With r2SCAN with spin–orbit coupling, we obtain for rhombohedral Na4Tl3CoO8 (R-3m, no. 166) a spin-splitting energy ΔE (VB) of 0.00 meV, a valence-band spin-splitting strength αv of 0.00 eV Å, an energy separation of the spin-split conduction bands of 0.00 meV and a CB spin-splitting coefficient α of 0.00 eV Å. Calculations on tetragonal K2CaMgSb2 (P-4m2, no. 115) with r2SCAN with spin–orbit coupling yield a spin-splitting energy ΔE (VB) of 0.00 meV, an energy separation of the spin-split conduction bands of 0.00 meV and a CB spin-splitting coefficient α of 0.08 eV Å. Calculations on triclinic C16H12N4O22Rb2U (P-1, no. 2) with r2SCAN with spin–orbit coupling yield a spin-splitting energy ΔE (VB) of 0.00 meV, a valence-band spin-splitting strength αv of 0.00 eV Å, an energy separation of the spin-split conduction bands of 0.00 meV and a CB spin-splitting coefficient α of 0.00 eV Å. With r2SCAN with spin–orbit coupling, we obtain for triclinic C10H6N4O5Zn (P-1, no. 2) a spin-splitting energy ΔE (VB) of 0.00 meV, a valence-band spin-splitting strength αv of 0.00 eV Å, an energy separation of the spin-split conduction bands of 0.00 meV and a CB spin-splitting coefficient α of 0.00 eV Å. With r2SCAN with spin–orbit coupling, we obtain for triclinic Sr5Al10Si14O48 (P1, no. 1) a spin-splitting energy ΔE (VB) of 0.00 meV and an energy separation of the spin-split conduction bands of 0.00 meV. With r2SCAN with spin–orbit coupling, we obtain for orthorhombic tungsten trioxide (WO3) (Pnma, no. 62) a spin-splitting energy ΔE (VB) of 0.00 meV, a valence-band spin-splitting strength αv of 0.00 eV Å, an energy separation of the spin-split conduction bands of 0.00 meV and a CB spin-splitting coefficient α of 0.00 eV Å. With r2SCAN with spin–orbit coupling, we obtain for C5H5N2NaO4 (P-1) a spin-splitting energy ΔE (VB) of 0.00 meV, a valence-band spin-splitting strength αv of 0.00 eV Å, an energy separation of the spin-split conduction bands of 0.00 meV and a CB spin-splitting coefficient α of 0.00 eV Å. With r2SCAN with spin–orbit coupling, we obtain for Ag7S2ClF2 (Imm2) a spin-splitting energy ΔE (VB) of 5 meV, a valence-band spin-splitting strength αv of 0.10 eV Å and an energy separation of the spin-split conduction bands of 0.00 meV.